Computed values

Ca3AlO [Pm-3m]
functional: LDA+U
mean atomic volume: 21.1 Å3/atom

Ti4N3(100) slab [No. 139], 8.4 Å film
functional: HISS
remark: doubtful: it includes the strain energy of another functional's geometry
surface formation energy: 1.71 J/m^2